Calculated properties

Formula & System & Method & Shortest bond from adsorbate O to surface Ir [Å] & Shortest bond from adsorbate C to surface Ir [Å] & Largest change in C-O bond length on adsorption [Å] & Largest change in C-F bond length on adsorption [Å] & Largest change in C-C bond length on adsorption [Å] \\
\hline
CF3COOH adsorbed on the clean Ir(111) surface & coverage 0.98 per nm², intact & r2SCAN+rVV10 & 2.05 & 2.10 & 0.179 & 0.010 & -0.007 \\